Computed values

| formula | symmetry | system | functional | result | experimental value |
|---|---|---|---|---|---|
| antiperovskite MgCNi$_3$ | - | external pressure of 3 GPa | DFT-PBE | electronic density of states near the Fermi level (within about 0.2 eV) 0.887 states/eV per atom | - |
| Au2 Sc1 | I4/mmm | - | DFT-PBEsol | electronic density of states near the Fermi level (within about 0.2 eV) 0.353 states/eV per atom; average Fermi velocity 5.746 10⁵ m/s; Hill-averaged shear modulus G$_H$ 53.90 GPa; Hill Young's modulus E$_H$ 143.2 GPa; C11 167.8 GPa; C12 131.4 GPa | - |
| Co2 Si2 Zr1 | I4/mmm | - | DFT (LDA) | electronic density of states near the Fermi level (within about 0.2 eV) 0.509 states/eV per atom | - |
| C3 Ti2 Zr1 | I4/mmm | cell parameters taken from Ti$_2$VC$_3$ | DFT-PBE | electronic density of states near the Fermi level (within about 0.2 eV) 0.125 states/eV per atom | - |
| sudburyite (PdSb) | P6$_3$/mmc | +2% isotropic strain within the (0001) plane | DFT-PBEsol | electronic density of states near the Fermi level (within about 0.2 eV) 0.498 states/eV per atom; average Fermi velocity 7.483 10⁵ m/s; Drude ħω_p (rms average over x, y and z) 6.701 eV; intraband plasma energy for polarisation parallel to the basal plane 6.861 eV; c-axis Drude plasma frequency 6.369 eV; direction-averaged ρλ 9.831 10⁻¹⁶ Ω m² | - |
| AuCu3-type YIn$_3$ | Pm-3m | +1.5% equibiaxial strain in (001), other strain components zero | DFT (LDA) | electronic density of states near the Fermi level (within about 0.2 eV) 0.440 states/eV per atom; average Fermi velocity 7.287 10⁵ m/s; strain energy 5.205 meV/atom; average in-plane normal stress (+ tensile, − compressive) 2.379 GPa | - |
| CsCl-type ZrRu | - | external pressure of 2 GPa | DFT-PBEsol | electronic density of states near the Fermi level (within about 0.2 eV) 0.305 states/eV per atom; average Fermi velocity 7.056 10⁵ m/s; Drude ħω_p (rms average over x, y and z) 5.047 eV; direction-averaged ρλ 15.30 10⁻¹⁶ Ω m² | - |
| C4 Si3 Ta1 | P3m1 | - | DFT (LDA) | electronic density of states near the Fermi level (within about 0.2 eV) 0.297 states/eV per atom | - |
| Al1 Ru2 Ta1 | P4/mmm | - | DFT (r2SCAN) | electronic density of states near the Fermi level (within about 0.2 eV) 0.090 states/eV per atom; Hill-averaged shear modulus G$_H$ 143.5 GPa; Hill Young's modulus E$_H$ 362.4 GPa; C11 423.8 GPa; C12 174.9 GPa; C13 159.6 GPa | - |
| N2 Ta1 Zr1 | P-6m2 | - | DFT-PBEsol | electronic density of states near the Fermi level (within about 0.2 eV) 0.361 states/eV per atom; average Fermi velocity 4.617 10⁵ m/s; Hill-averaged shear modulus G$_H$ 174.3 GPa; Hill Young's modulus E$_H$ 440.2 GPa; C11 563.2 GPa; C12 187.5 GPa | - |
| Ga3 Ni2 | P-3m1 | - | DFT-PBEsol | electronic density of states near the Fermi level (within about 0.2 eV) 0.282 states/eV per atom; Hill-averaged shear modulus G$_H$ 76.59 GPa; Hill Young's modulus E$_H$ 195.1 GPa; C11 239.8 GPa; C12 100.1 GPa; C13 76.91 GPa | - |
| rock-salt ScSb | Fm-3m | - | DFT-PBEsol | electronic density of states near the Fermi level (within about 0.2 eV) 0.185 states/eV per atom; average Fermi velocity 6.922 10⁵ m/s; Hill-averaged shear modulus G$_H$ 38.20 GPa; Hill Young's modulus E$_H$ 97.40 GPa; C11 169.6 GPa; C12 23.31 GPa | - |
| Al2 Cu1 Rh1 | Fm-3m | - | DFT (LDA) | electronic density of states near the Fermi level (within about 0.2 eV) 0.342 states/eV per atom; average Fermi velocity 8.601 10⁵ m/s; Hill-averaged shear modulus G$_H$ 55.76 GPa; Hill Young's modulus E$_H$ 151.8 GPa; C11 209.3 GPa; C12 169.5 GPa | - |
| Ru2MoNi | P-6m2 | - | DFT-PBEsol | electronic density of states near the Fermi level (within about 0.2 eV) 1.314 states/eV per atom; average Fermi velocity 3.089 10⁵ m/s; Hill-averaged shear modulus G$_H$ 119.9 GPa; Hill Young's modulus E$_H$ 315.5 GPa; C11 442.2 GPa; C12 211.1 GPa | - |
| Cu | Fm-3m | - | rVV10 | electronic density of states near the Fermi level (within about 0.2 eV) 0.307 states/eV per atom; average Fermi velocity 10.90 10⁵ m/s; Drude ħω_p (rms average over x, y and z) 8.889 eV; direction-averaged ρλ 6.829 10⁻¹⁶ Ω m² | plasma energy = 9.3 eV (bulk) |
| tetragonal ZrH$_2$ | - | external pressure of 10 GPa | DFT (LDA) | electronic density of states near the Fermi level (within about 0.2 eV) 0.162 states/eV per atom; average Fermi velocity 5.106 10⁵ m/s | - |
| Ga1 In1 N4 Sb2 | I-4 | - | PW91 | electronic density of states near the Fermi level (within about 0.2 eV) 0.374 states/eV per atom | - |
| AgCuSn2 | P-3m1 | - | DFT-PBEsol | electronic density of states near the Fermi level (within about 0.2 eV) 0.337 states/eV per atom; average Fermi velocity 10.71 10⁵ m/s; Hill-averaged shear modulus G$_H$ 29.95 GPa; Hill Young's modulus E$_H$ 80.11 GPa; C11 115.4 GPa; C12 73.25 GPa | - |
| Li2PdGa | F-43m | - | optB88-vdW | electronic density of states near the Fermi level (within about 0.2 eV) 0.368 states/eV per atom; average Fermi velocity 8.455 10⁵ m/s | - |
| AlB2-type ScB$_2$ | - | - | SCAN | electronic density of states near the Fermi level (within about 0.2 eV) 0.283 states/eV per atom; average Fermi velocity 6.280 10⁵ m/s | - |
| NiAs-type ScTe | - | - | DFT-PBE | electronic density of states near the Fermi level (within about 0.2 eV) 0.828 states/eV per atom; average Fermi velocity 2.940 10⁵ m/s | - |
| HfZrCSi | P4/mmm | - | DFT-PBE | electronic density of states near the Fermi level (within about 0.2 eV) 0.189 states/eV per atom; average Fermi velocity 4.314 10⁵ m/s | - |
| Ta3HfC4 | Pm-3m | - | DFT-PBEsol | electronic density of states near the Fermi level (within about 0.2 eV) 0.279 states/eV per atom; Hill-averaged shear modulus G$_H$ 234.6 GPa; Hill Young's modulus E$_H$ 566.2 GPa; C11 738.7 GPa; C12 113.5 GPa; C44 193.3 GPa | - |
| C1 N1 Ta1 Zr1 | P3m1 | - | DFT-PBEsol | electronic density of states near the Fermi level (within about 0.2 eV) 0.213 states/eV per atom; average Fermi velocity 5.157 10⁵ m/s; Hill-averaged shear modulus G$_H$ 169.1 GPa; Hill Young's modulus E$_H$ 425.5 GPa; C11 555.4 GPa; C12 168.2 GPa | - |